First-principles data

Formula, Space group, Case, Functional, Remark, Lattice contribution to the thermal conductivity along a within one grain of size 100 nm [W/m-K], b-axis lattice thermal conductivity of a single 100 nm grain [W/m-K], Lattice thermal conductivity κ_L of an individual 100 nm crystallite along the c axis [W/m-K]
CeMg2H7, "P4_12_12, tetragonal", at 300 K, DFT (r2SCAN), -, 4.1, 4.1, 3.4
BaSr4S5, "Immm, orthorhombic", at 300 K, r2SCAN+rVV10, -, 4.3, 4.0, 2.8
MgCdSi2As4, I-4, at 600 K, DFT (r2SCAN), -, 2.5, 2.5, 2.0
BaTb2ZnO5, "Pnma, orthorhombic", at 600 K, DFT (r2SCAN), -, 1.6, 2.1, 1.6
SrCaZnP2, "Cmc2_1, orthorhombic", at 600 K, DFT (r2SCAN), -, 1.8, 0.54, 0.85
Ag2CdZn3Ga2S8, "P1, triclinic", at 300 K, DFT (r2SCAN), -, 1.5, 1.4, 1.6
Sr6ScCr(BO3)6, "R-3, rhombohedral", at 600 K, r2SCAN+U, -, 1.3, 1.3, 1.7
Ca2Mg2CuP3, "P6_3/mmc, hexagonal", at 300 K, DFT (r2SCAN), -, 4.6, 4.6, 2.4
Gd6BiO12, "R-3, rhombohedral", at 600 K, DFT (r2SCAN), "metallic, and in good metals electrons carry most of the heat; the lattice part leaves out scattering by electrons, so may be too high", 2.3, 2.3, 2.5
CuAuF6, P21/c, at 300 K, DFT (r2SCAN), -, 3.8, 4.2, 3.8
β-TeI, -, at 300 K, r2SCAN+rVV10, -, 0.34, 1.7, 0.31
MgTeO4, "Cmmm, orthorhombic", at 600 K, DFT (r2SCAN), -, 8.4, 3.1, 16
YBi2O4Br, "P4/mmm, tetragonal", at 300 K, DFT (r2SCAN), -, 7.5, 7.5, 0.89
MgZrPt2Sb2, "I-42d, tetragonal", at 600 K, DFT (r2SCAN), -, 2.6, 2.6, 2.5
YMoN3, "Cmcm, orthorhombic", at 300 K, DFT (r2SCAN), -, 12, 4.0, 8.9
α-Ce2S3, -, at 300 K, DFT (r2SCAN), -, 1.5, 2.7, 1.3
BaCa2P2, "P-3m1, trigonal", at 300 K, r2SCAN+rVV10, -, 3.0, 3.0, 1.9
AgAlGeSe4, "I-4, tetragonal", at 600 K, r2SCAN+rVV10, -, 0.64, 0.64, 0.72
Ca4Hf4O11, "Pm, monoclinic", at 300 K, DFT (r2SCAN), -, 2.6, 2.3, 2.6
Sr3CdPtO6, R-3c, at 600 K, DFT (r2SCAN), -, 1.7, 1.7, 2.6
PtGe2Te2S2, "C2/m, monoclinic", at 600 K, r2SCAN+rVV10, -, 3.8, 5.6, 1.2
RbGdO2, R-3m, at 300 K, DFT (r2SCAN), -, 6.6, 6.6, 2.7
V9S8, "P1, triclinic", at 300 K, DFT (r2SCAN), -, 5.8, 3.5, 5.1
titanite-type CaAlSiO4F, -, at 300 K, DFT (r2SCAN), -, 5.8, 5.6, 4.5
BiAlSe, "P2_1/m, monoclinic", at 300 K, r2SCAN+rVV10, -, 0.49, 4.6, 1.3
KNdGeS4, P21, at 600 K, r2SCAN+rVV10, -, 0.67, 0.56, 0.36
Ba2GaSbO, "P2_1/m, monoclinic", at 600 K, r2SCAN+rVV10, -, 0.86, 1.3, 0.78
GaCrMoO6, "P4_2nm, tetragonal", at 300 K, r2SCAN+U, -, 6.2, 6.2, 5.0
CeSI, "Pbca, orthorhombic", at 600 K, r2SCAN+rVV10, -, 0.76, 0.42, 0.81
YGeF7, "P2_1/c, monoclinic", at 600 K, DFT (r2SCAN), -, 1.6, 1.6, 1.7
CuMnSbS4, "Imma, orthorhombic", at 600 K, DFT (r2SCAN), "metallic, and in good metals electrons carry most of the heat; the lattice part leaves out scattering by electrons, so may be too high", 1.3, 1.6, 1.3
Ca2CrTaO6, "P2_1/c, monoclinic", at 300 K, r2SCAN+U, -, 4.5, 4.3, 4.5